Simulation summary

the gas-phase reaction Ru(C2H5)Cp(CO)2 + C6H5OH → Ru(OC6H5)Cp(CO)2 + C2H6, second reactant: a molecular model of a phenolic hydroxyl; surface modeled: an oxidised carbon mask, or a resist
functional: ωB97X-D3(BJ)
Ru–C interatomic distance for the bond that reacts in the first reactant: 2.13 angstrom
Mayer bond index for the Ru-C bond that reacts in the first reactant: 0.91
first reactant's Hirshfeld charge on ruthenium: 0.33 e
length of the reacting H–O bond in the second reactant: 0.96 angstrom
Mayer bond order of the reacting H-O bond in the second reactant: 0.96

reactant complex of the gas-phase reaction Ru(C2H5)Cp(CO)2 + HOSiH2OSiH2OH → Ru(OSiH2OSiH2OH)Cp(CO)2 + C2H6, singlet; path: proton relay through the neighboring OH; second reactant: a molecular model of a pair of neighbouring silanols; surface modeled: silica
functional: ωB97X-D3(BJ)
r(Ru–C) of the scissile bond: 2.13 angstrom
Mayer bond order (MBO) of the Ru–C bond cleaved during the reaction: 0.90
r(H–O) of the scissile bond: 0.97 angstrom
d(Ru–O) for the bond formed by the reaction: 4.36 angstrom
Mayer bond order of the Ru–O bond formed in the reaction: 0.00
d(H–C) for the bond formed by the reaction: 4.44 angstrom